{"compound": "one nitrogen atom introduced into the amorphous Ti37Al27C36 structure", "system": "ensemble average over cells, no zero-point contribution", "method": "r2SCAN", "remark": "not checked against measurements; the glass itself settled at a site, which makes this unsure; for H in metallic glasses such barriers are mostly above the measured ones; a learned potential made the glass", "activation energy of diffusion [eV]": 1.71}
{"compound": "amorphous In-Ga-O with In:Ga = 3:1", "system": "In atom (bonded to 5 O at 2.10 to 2.28 Å), pristine, quenched model 2", "method": "r²SCAN with semicore states", "remark": "such values missed their lab check, which had only other elements; a learned potential made the glass", "quadrupole coupling C_Q of ¹¹⁵In [MHz]": 296}
{"compound": "formation of adsorbed 1,3-cyclohexadiene and O* from cyclo[CH(O)CH2CH2CHCHCH]* on Ru(10-11)", "system": "chd: 1,3-cyclohexadiene", "method": "harmonic transition-state theory on RPBE//rev-vdW-DF2", "log10 of the forward rate constant in s⁻¹ (200 °C)": 8.6, "log10 of the forward rate constant in s⁻¹ (300 °C)": 9.6, "log10 of the forward rate constant in s⁻¹ (400 °C)": 10.2, "log10 of the backward rate constant in s⁻¹ (300 °C, per site at unit coverages)": 2.1}
{"compound": "initially bare Al(111), after adsorbing 7.3 O per nm²", "system": "reaction 1/2 O2(g) → O(surface), 0.83 nm² cell", "method": "r²SCAN+rVV10", "remark": "this method missed its lab check", "mean reaction energy (from zero up to this coverage) [eV]": -4.89, "mean reaction energy (from 4.8 per nm² up to this coverage) [eV]": -5.01}
{"compound": "amorphous-phase InGaZnO4", "system": "O atom (bonded to 1 In, 1 Ga and 1 Zn; 2.72 Å from the defect) at an O vacancy holding one H (charge -1; as H on metal; the missing O was bonded to 2 Ga and 1 Zn; nearest metals Zn at 1.6 Å, Ga at 1.8 Å, Ga at 1.9 Å, Zn at 3.2 Å and In at 3.3 Å)", "method": "r2SCAN", "remark": "such values missed their lab check; a learned potential made the glass; it may ionize in a larger cell; metals trap two of the electrons, and in HSE06 such forms are almost never as stable as charge +1", "quadrupole coupling C_Q of ¹⁷O [MHz]": 4.12, "field-gradient asymmetry η": 0.74}
{"compound": "bixbyite In2O3", "system": "Co_i diffusion, path: the lowest for long-range travel, charge +2", "method": "HSE06", "remark": "not checked against measurements", "migration barrier [eV]": 0.83}
{"compound": "Nb5Sb4", "space_group": "I4/m", "system": "r2SCAN-relaxed structure", "method": "r²SCAN + Boltzmann transport with a constant mean free path", "remark": "not checked against measurements", "transverse orbital magnetoresistance Δρ/ρ (averaged over three axes, with field times mean free path at 100 T nm) [%]": 3.6, "transverse orbital magnetoresistance Δρ/ρ (averaged over three axes, with field times mean free path at 1000 T nm) [%]": 93, "longitudinal orbital magnetoresistance Δρ/ρ (averaged over three axes, with field times mean free path at 100 T nm) [%]": 3.0, "longitudinal orbital magnetoresistance Δρ/ρ (averaged over three axes, with field times mean free path at 1000 T nm) [%]": 59}
{"compound": "a-SiCN:H with 21 at.% H (modeled as Si46N32C26H28)", "system": "one N2 molecule, at the minimum-energy site of one simulation cell, centre 2.14 Å from the closest atom of the guest-free glass, closest contact N···H = 2.34 Å", "method": "r²SCAN+rVV10", "remark": "not checked against measurements; the glass is a bond-switching model; bonds of the glass change; for the intact gas, which may also react with the glass", "solution energy (from the free gas, negative if bound) [eV]": -0.25, "zero-point correction to the solution energy [eV]": 0.03}
{"compound": "AlCl3 adsorbed on fluorinated anatase TiO2(001), with 4.7 terminal F per nm²", "system": "non-dissociative adsorption, θ = 0.78 nm⁻²", "method": "rev-vdW-DF2//r²SCAN+rVV10", "remark": "not checked against measurements; the real surface's reconstruction is left out; counts from the monomer, though the vapour can be largely dimers", "adsorption energy (negative if bound) [eV]": -1.43}
{"compound": "CoAl", "space_group": "Pm-3m", "system": "interstitial B, most stable site, B next to 2 Co and 4 Al, B taken from B2H6 with release of H2", "method": "r²SCAN+rVV10 on rescaled r²SCAN geometries", "remark": "not checked against measurements; run without spin, though r2SCAN would give the crystal moments", "solution energy (without zero-point energy) [eV]": 3.52, "solution energy (with zero-point energy from r2SCAN) [eV]": 3.22}
{"compound": "[Ru(C6H4O2)(H2O)4] dissolved in water", "system": "octahedral, singlet, ligand bound by 2 phenolic O; ligand, in any protonation state: catecholate", "method": "B3LYP-D4/C-PCM with no outer waters", "O-H bond length of the most positive H [Å]": 0.971, "zero-point energy [kJ/mol]": 487.8, "coordination number of Ru": 6}
{"compound": "WSi2", "space_group": "I4/mmm", "system": "C11b structure, in compression along [110], other stresses relaxed", "method": "r2SCAN", "remark": "past the first instability in r2SCAN", "lowest phonon frequency (over a small supercell's wavevectors without the translations, negative if imaginary, at 16% compressive strain) [THz]": -2.59}
{"compound": "Ge(100)-(2×1) slab fully Cl-capped at the dimers, one Cl per dimer atom", "system": "etch step H(g) → H (on its neighbour Ge), with the surface's Ge-Ge parted (the first reaction of H• near the Ge-Ge back bond of (*Ge)2GeCl2; once the site has reacted with 1 Cl2), 1.28 nm² supercell", "method": "r²SCAN+rVV10", "remark": "includes the strain of a crowded layer", "zero-point correction to the adsorption energy before reaction [eV]": 0.03, "zero-point correction to the reaction energy (from the separated reactants to the product) [eV]": 0.18}
{"compound": "AlN(0001), with NH2 on three in four of the top Al atoms and NH3 on the rest", "system": "reaction N-H* + Ru(cymene)(chd) → N-Ru(cymene)(chd·H)* (Ru(cymene)(chd) = (1,3-cyclohexadiene)(p-cymene)ruthenium), 1.00 nm² cell", "method": "rev-vdW-DF2//r²SCAN+rVV10", "remark": "not checked against measurements; includes a surface proton's move; the polar slab has an unscreened field", "reaction energy (from the separated reactants to the adsorbed products, with the surface annealed) [eV]": 0.61}
{"compound": "diamond cubic Si", "system": "silicon self-interstitial adjacent to a substitutional antimony atom, charge 0, spin 1/2, about Cs symmetry, nucleus: Si with 4 Si at 2.32 to 2.37 Å, 5.08 Å from the atom with the most spin, mean of 2 alike", "method": "PBEsol on HSE06 geometries", "remark": "the isotropic part lacks core polarization", "isotropic ²⁹Si hyperfine coupling a [MHz]": -40.7, "axial ²⁹Si hyperfine coupling b (A∥ = a + 2b) [MHz]": -2.81}
{"compound": "a-In–Ga–Zn–O with cation ratio In:Ga:Zn = 1:2:1", "system": "O atom (bonded to 1 In, 1 Ga and 1 Zn; to 2 Ga and 1 Zn without the defect; 2.63 Å from the defect) at interstitial H (charge -1; as H on metal; nearest metals Zn at 1.7 Å, Ga at 1.9 Å, Zn at 2.6 Å, Ga at 2.9 Å and In at 3.0 Å)", "method": "LAK on r²SCAN geometries", "remark": "such values missed their lab check; a learned potential made the glass; usually not the lowest form at this charge; includes a lasting rearrangement of the glass", "quadrupole coupling C_Q of ¹⁷O [MHz]": -3.75}
{"compound": "amorphous Si3N4 with NH2 and NH surface densities of 4.3 and 4.3 nm⁻²", "system": "etch step (*N)2SiF2 + HF(g) + NH3(g) → (*N)SiF3 + *NH + NH3(g) (HF breaking the Si-N back bond, with NH3 as the proton's relay; once the site has reacted with 1 HF), reacting Si: initial d(Si-F) = 1.59, 1.61 Å, d(Si-N) = 1.73, 1.75 Å, 1.75 Å bond broken, 1.16 nm² supercell", "method": "HSE06-D3(BJ)//r²SCAN+rVV10", "remark": "not checked against measurements; one patch of a glass that a learned potential made; one site of one small amorphous model; the surface is metastable, as it has a lower form", "co-adsorption energy of both molecules before reaction (negative if bound) [eV]": -1.21}
{"compound": "α-Al2O3", "space_group": "R-3c", "system": "interstitial hydrogen atom adjacent to an oxygen vacancy defect, energetically preferred configuration in each charge state", "method": "HSE06", "remark": "it may have changed its form; not checked against measurements", "change in formation energy at -2% biaxial strain in the (001) plane (charge -3, Fermi level at the valence band top) [meV]": 544}
{"compound": "rock salt MgO", "system": "magnesium-site rhenium", "method": "r²SCAN with HSE06 band edges", "remark": "spin-orbit coupling matters here, and is left out; less sure for a partly filled d or f shell; the host's gap may be too narrow", "transition level above valence band (+2/+1) [eV]": 3.61, "transition level below conduction band (+2/+1) [eV]": 2.93, "transition level above valence band (+1/0) [eV]": 4.59, "transition level below conduction band (+1/0) [eV]": 1.95, "transition level above valence band (0/-1) [eV]": 5.51, "transition level below conduction band (0/-1) [eV]": 1.02}
{"compound": "gaseous SnMe3(O2CH)", "method": "PBE0-D3(BJ)", "Sn-C distance (centre to ligand) [Å]": 2.129, "shortest Sn-O distance (centre to ligand) [Å]": 2.074, "longest Sn-O distance (centre to ligand) [Å]": 2.865, "intrinsic atomic orbital charge on the central Sn [e]": 1.36, "Bader charge on the central Sn [e]": 1.79}
{"compound": "post-reaction complex of the silylation RhCl3 + Si2H6 → Rh(SiH3)Cl2 + SiH3Cl in the gas phase", "system": "spin multiplicity 1", "method": "ωB97X-D3(BJ)", "Rh-Si distance (additional bond between the two reactants) [Å]": 2.18, "Rh-Si Mayer bond order (additional bond between the two reactants)": 0.86, "Rh-H distance (additional bond between the two reactants) [Å]": 1.74, "Rh-H Mayer bond order (additional bond between the two reactants)": 0.35, "total Hirshfeld charge on the first reactant's atoms [e]": -0.25}
{"compound": "clean (111) surface of copper", "system": "trichloro(cyclopentadienyl)hafnium adsorbed on a full inhibitor layer of acetylacetone (enol) (bound by Hacac → C5H7O2* + ½ H2; 2.7 per nm²), less one molecule per cell,, surface cell area 1.48 nm²", "method": "optB88-vdW//r²SCAN+rVV10", "remark": "not checked against measurements; the inhibitors move aside, over an unknown barrier", "molecular adsorption energy (negative if bound) [eV]": -0.87}
{"compound": "gas-phase reaction Hacac → CH3C(OH)CHCO + CH3", "system": "Hacac: acetylacetone (enol)", "method": "PBE0-D3(BJ)", "reaction enthalpy at 298 K [kJ/mol]": 370.1, "reaction entropy at 298 K and 1 bar [J/(mol K)]": 157}
{"compound": "the gas-phase dissociation WO2(NMe2) → WO2 + NMe2", "method": "CCSD(T)//ωB97X-D3(BJ)", "remark": "not checked against measurements", "bond dissociation energy at 0 K [eV]": 4.29}